rubidium metaarsenite (space group I-4) | PBEsol | E_f -1.52 eV per atom
TaNbSe2Cl2 (space group Pmn21) | HSE06 | calculated smallest valence-to-conduction band separation at the same k-point 1.36 eV